Computed values

Task: estimate the r²SCAN result for the complex formed by Hf replacing Al and Si replacing Al in theta-aluminum oxide in C2/m (charge -2, Cs symmetry, atom: the defect's Si, with 4 O as neighbours).
Answer: highest local vibrational mode (LVM) frequency with only this atom allowed to move 525 cm^-1, second-highest vibrational wavenumber from the single-atom partial Hessian (all other atoms frozen) 483 cm^-1 and single-atom vibrational frequency in the softest direction with all other atoms frozen 471 cm^-1

Q: What does r²SCAN give for the complex formed by Mg replacing Sc and N replacing O in cubic scandia (charge +1, C1 symmetry, atom: the defect's Mg, with 5 O and 1 N as neighbours)?
A: The highest local vibrational mode (LVM) frequency with only this atom allowed to move is 393 cm^-1, the second-highest vibrational wavenumber from the single-atom partial Hessian (all other atoms frozen) is 368 cm^-1 and the single-atom vibrational frequency in the softest direction with all other atoms frozen is 302 cm^-1.

Q: What does r²SCAN give for the complex formed by Be replacing Ga and Fe replacing Ga in beta-gallium(III) oxide (charge 0, at a 6-fold site of Ga and a 4-fold site of Ga, C1 symmetry, atom: the defect's Be, with 3 O as neighbours)?
A: The highest local vibrational mode (LVM) frequency with only this atom allowed to move is 797 cm^-1, the second-highest vibrational wavenumber from the single-atom partial Hessian (all other atoms frozen) is 713 cm^-1 and the single-atom vibrational frequency in the softest direction with all other atoms frozen is 370 cm^-1.

Task: estimate the r²SCAN result for the complex formed by Mg replacing Si and antisite Si on the C sublattice in 4H-silicon carbide (4H polytype, charge -1, C3v symmetry, atom: the defect's Mg, with 4 C and 4 Si as neighbours).
Answer: highest local vibrational mode (LVM) frequency with only this atom allowed to move 449 cm^-1, second-highest vibrational wavenumber from the single-atom partial Hessian (all other atoms frozen) 447 cm^-1 and single-atom vibrational frequency in the softest direction with all other atoms frozen 383 cm^-1

Q: What does r²SCAN give for the complex formed by Al on a lattice site and F in an interstitial position in diamond-cubic germanium in Fd-3m (at the measured lattice, charge -2, C3v symmetry, atom: the defect's Al, with 1 F and 4 Ge as neighbours)?
A: The highest local vibrational mode (LVM) frequency with only this atom allowed to move is 372 cm^-1, the second-highest vibrational wavenumber from the single-atom partial Hessian (all other atoms frozen) is 355 cm^-1 and the single-atom vibrational frequency in the softest direction with all other atoms frozen is 355 cm^-1.